DFT results

r²SCAN predicts that Ni₃Fe in Imm2 has a d ln μ/d ln V of the magnetic moment μ of 0.60 and a bulk modulus of 204 GPa.
r²SCAN gives La10Sn3Te3 in P-62m a d ln μ/d ln V of the magnetic moment μ of 1.13 and a bulk modulus of 52.9 GPa.
r²SCAN gives LaFeCoGe2 in I-4m2 a d ln μ/d ln V of the magnetic moment μ of 0.99 and a bulk modulus of 96.5 GPa.
r²SCAN gives Co₃FeMg₂ in R3̄m a d ln μ/d ln V of the magnetic moment μ of 0.51 and a bulk modulus of 121 GPa.
r²SCAN gives Zn₄Sr₃Ba₃ in Amm2 a d ln μ/d ln V of the magnetic moment μ of -0.27 and a bulk modulus of 18.6 GPa.
r²SCAN predicts that Mg3Ni4Ga in I4/mmm has a d ln μ/d ln V of the magnetic moment μ of 2.66 and a bulk modulus of 111 GPa.
r²SCAN predicts that PdSc₂Si₂ in C2/m has a d ln μ/d ln V of the magnetic moment μ of 0.73 and a bulk modulus of 122 GPa.
r²SCAN+rVV10 predicts that La₄N in Pm3̄m has a d ln μ/d ln V of the magnetic moment μ of 7.00 and a bulk modulus of 45.7 GPa.